Calculated properties

At the ωB97X-D3(BJ) level, gaseous MnCp⁺ (sextet, cation of: (cyclopentadienyl)manganese) shows a center-to-ligand Mn-C separation of 2.253 Å.